Computed values

Calculations on an O atom (bonded to 2 In and 2 Zn; 2.96 Å from the defect) at an O vacancy with one H 2.3 Å away (charge -1; as H on metal; the missing O was bonded to 1 In and 3 Zn; the metals nearest to the vacant site are In at 1.9 Å, Zn at 2.0 Å, Zn at 2.2 Å, Zn at 2.2 Å and In at 3.0 Å) in amorphous In-Zn oxide (In:Zn = 1:1) with HSE06 on r2SCAN geometries (remark: such values missed their lab check; a learned potential made the glass; it may ionize in a larger cell; metals trap two of the electrons, and in HSE06 such forms are almost never as stable as charge +1) yield a ¹⁷O quadrupole coupling constant (C_Q) of 3.11 MHz.